Simulation summary

unsupported (211) nanosheet comprising 4 cationic layers of antipolar Pbca-HfO2, indices based on a 10.0 × 5.2 × 5.0 Å unit cell, bare surfaces | r2SCAN+rVV10 (remark: not checked against measurements; the k-mesh can miss a band edge) | ionization energy averaged over both surfaces 7.07 eV | mean of the top- and bottom-surface EAs 2.72 eV | calculated band gap (counting any surface states) 4.34 eV
a free-standing (-101) film of 7 cation layers cut from monoclinic (P21/c) ZrO2, bare | HSE06 on r2SCAN+rVV10 geometries (remark: this method missed its lab check; the k-mesh can miss a band edge) | ionisation energy from the bulk band edge (mean of both faces) 7.34 eV
free-standing (010) slab of polar orthorhombic (Pca21) Hf0.5Zr0.5O2 with 5 cation layers, polar axis along c, alternating Hf and Zr planes, clean surfaces | HSE06 on r2SCAN+rVV10 geometries (remark: this method missed its lab check; the k-mesh can miss a band edge) | ionisation potential from the bulk valence band maximum at the higher-vacuum-level face 8.81 eV | bulk-based ionization potential (IP) of the surface with lower E_vac 8.51 eV